Computed values

When Ru(CH3C(O)CHC(CH2)O)(acac) adsorbed on Al/Ru-terminated RuAl(110) (acac: acetylacetonate) is calculated with optB88-vdW//rev-vdW-DF2 (remark: the same calculation in rev-vdW-DF2 missed its lab check), the formation energy (against Ru(s), CH4(g), H2O(g) and H2(g)) is 8.97 eV.
When In on Hf's site near the interface of amorphous HfO2 on amorphous InGaZnO4 (1.5 Å into the amorphous HfO2 from interface 1, at a site bonded to 6 O, Fermi level at the VBM of amorphous InGaZnO4, against tetragonal In and hcp Hf) is calculated with HSE (remark: one site in one model; a hybrid's energy for a metal is a doubtful reference; not checked against measurements), the formation energy (charge 0) is 8.13 eV and the formation energy (charge -1) is 9.05 eV.
When O_i near the o-Hf0.5Zr0.5O2(100)/a-Al2O3 interface (4.1 Å into the amorphous Al2O3 from interface 1, bonded to 3 Al at charge 0, bonded to 3 Al at charge -2, Fermi level at the VBM of orthorhombic Hf0.5Zr0.5O2, against O2 molecules) is calculated with HSE (remark: one site in one model; its depth differs with its charge; not checked against measurements), the formation energy (charge -1) is 3.73 eV.
We ran RPBE//rev-vdW-DF2 on Sc(CH3NCH2)(N(CH3)2) adsorbed on Sc/Si-terminated ScSi(010) (axes c < a < b) (remark: the same calculation in rev-vdW-DF2 missed its lab check) and found that its formation energy (against Sc(s), CH4(g), NH3(g) and H2(g)) is 3.05 eV.